r2SCAN-D4/SMD//B3LYP-D4 predicts that the aqueous reaction H2O2 + [Si(OH)3(OGa(OH)3)]⁻ → [Ga(OH)3(OOH)]⁻ + Si(OH)4 (un-ionized molecules at 1 M in pure water, without explicit solvation) (remark: checked against only a few measurements) has a Gibbs energy of reaction at 25 °C of 21.1 kJ/mol. rev-vdW-DF2//r2SCAN+rVV10 gives MoCl5 adsorbed on a full inhibitor layer of bis(dimethylamino)dimethylsilane (bound by SiMe2(NMe2)2 + H* → SiC4H12N* + C2H7N; 1.9 per nm²), less one molecule per cell, on disordered RuO2 on Ru(0001) with an OH density of 3.8 nm⁻² (ruthenium native-oxide model) (lateral cell area: 1.57 nm²) (remark: not checked against measurements; includes a rearrangement of the surface; its electronic state is in doubt; one patch of a glass that a learned potential made) a molecular adsorption energy (negative if bound) of -2.71 eV. r2SCAN predicts that tetragonal MoSi2 (space group I4/mmm) (C11b structure, (011)[100] shear, all other stress components relaxed) has a stiffness of the softest long-wavelength acoustic wave (at 10.5% shear strain) of 123.6 GPa and a stiffness of the softest long-wavelength acoustic wave (at 14% shear strain) of 105.0 GPa. CCSD(T)//ωB97X-D3(BJ) gives the polar dissociation of an isolated WO(NH2)2 molecule to W(NH2)2⁺ and O⁻ by electron impact (remark: not checked against measurements; some of this molecule's thresholds have a large triples correction) a thermochemical threshold energy at 0 K of 13.24 eV.